compound & space group & system & method & result \\
\hline
Ca2NbPt3Ge4 & C222 & Al_Ge (site 3 of 3), 1-in-12 replacement & DFT-PBEsol & density of states within about 0.4 eV of the Fermi energy 0.486 states/eV per atom \\
CsRu2AsP & Cmcm & - & DFT-PBEsol & density of states within about 0.4 eV of the Fermi energy 0.532 states/eV per atom; shear modulus (VRH average) 27.68 GPa; Young's modulus E in the Hill approximation 69.03 GPa; maximum zone-centre phonon frequency ω_max of the modelled cell 414.0 1/cm; mixing energy relative to CsRu2As2 and CsRu2P2 in the I4/mmm structure -2.978 meV/atom; isotropic Poisson ratio (VRH) 0.247 \\
Sc3Ir3Ge2Si & P31m & - & r2SCAN-L & density of states within about 0.4 eV of the Fermi energy 0.326 states/eV per atom \\
Hf4NbC4 & I4/m & - & r2SCAN+rVV10 & density of states within about 0.4 eV of the Fermi energy 0.375 states/eV per atom \\